First-principles data

Q: What does DFT (PBEsol) give for Al2CoRu (Fm-3m, #225) (at 5 GPa)?
A: The DOS near E_F (about ±0.2 eV) is 0.488 states/eV per atom and the mean Fermi speed is 4.874 10⁵ m/s.

Task: estimate the WC result for PtSi4Ti2Zr (Pm, #6).
Answer: DOS near E_F (about ±0.2 eV) 0.578 states/eV per atom

Task: estimate the r2SCAN meta-GGA result for CuO4Sn2Zn (P4mm, #99) (at 4 GPa).
Answer: DOS near E_F (about ±0.2 eV) 0.199 states/eV per atom

Q: What does r2SCAN meta-GGA give for HfN5Ti4 (I4/m, #87)?
A: The DOS near E_F (about ±0.2 eV) is 0.438 states/eV per atom.

Task: estimate the BLYP result for CoMnO5Sr2 (P4/mmm, #123).
Answer: DOS near E_F (about ±0.2 eV) 0.657 states/eV per atom, spin polarization near E_F -73.09 % and largest on-site spin moment 2.898 μ_B

Task: estimate the PBE+SOC result for Si3Sn5 (P3m1, #156) (+1.5% biaxial strain in the (0001) plane).
Answer: DOS near E_F (about ±0.2 eV) 0.141 states/eV per atom

Q: What does PBE+rVV10L give for epsilon-Cu3Sn (Pmmn, #59)?
A: The DOS near E_F (about ±0.2 eV) is 0.272 states/eV per atom.

Q: What does DFT-LDA give for INNa2 (P-6m2, #187) (on the lattice of Na2NBr)?
A: The DOS near E_F (about ±0.2 eV) is 0.369 states/eV per atom.

Q: What does DFT (PBE) give for Co7Mn (P4/mmm, #123) (-1.2% biaxial strain in the (001) plane)?
A: The DOS near E_F (about ±0.2 eV) is 1.401 states/eV per atom, the spin polarization near E_F is -24.45 % and the largest on-site spin moment is 1.722 μ_B.

Task: estimate the DFT (PBE) result for Fe2Y (Fd-3m, #227).
Answer: DOS near E_F (about ±0.2 eV) 0.956 states/eV per atom, spin polarization near E_F 1.06 % and largest on-site spin moment 1.788 μ_B
When it is measured, the ordered moment is 1.77 μB (cubic, for Fe, from net magnetization and neutron Y moment).

Q: What does WC give for C2Mo2NbTa (P3m1, #156)?
A: The DOS near E_F (about ±0.2 eV) is 0.358 states/eV per atom.

Q: What does DFT (PBEsol) give for LaCoAgSi2 (I-4m2)?
A: The DOS near E_F (about ±0.2 eV) is 0.736 states/eV per atom, the spin polarization near E_F is -41.30 % and the largest on-site spin moment is 0.922 μ_B.

Q: What does DFT (PBEsol) give for GaInPSb (R3m, #160) (+1.5% uniaxial strain along [0001])?
A: The DOS near E_F (about ±0.2 eV) is 0.168 states/eV per atom, the mean Fermi speed is 3.953 10⁵ m/s, the elastic strain energy is 1.634 meV/atom and the uniaxial normal stress (compression negative) is 1.325 GPa.

Task: estimate the r2SCAN meta-GGA result for HfTa3C4 (Pm-3m) (at 7.5 GPa).
Answer: DOS near E_F (about ±0.2 eV) 0.262 states/eV per atom

Q: What does WC give for Pt2PdRuSi4 (Pm)?
A: The DOS near E_F (about ±0.2 eV) is 0.280 states/eV per atom.

Task: estimate the DFT (PBE) result for MnMoTi2 (P2/m, #10).
Answer: DOS near E_F (about ±0.2 eV) 1.218 states/eV per atom and mean Fermi speed 3.285 10⁵ m/s